Computed values

| compound | case | functional | remark | Bader atomic charge Q(Xe) [e] | Δr_max of the host atoms [angstrom] | glass strain energy [eV] |
|---|---|---|---|---|---|---|
| non-crystalline SiO₂ of normal mass density from a bond-switching simulation | one Xe atom, at one cell's bottleneck, in a ring of 7 Si and 7 O atoms, centred 2.21 Å from the nearest atom of the undisturbed glass, closest contact Xe to O 2.74 Å, at the transition state | r2SCAN+rVV10 | the glass is a bond-switching model | 0.06 | 0.63 | 0.95 |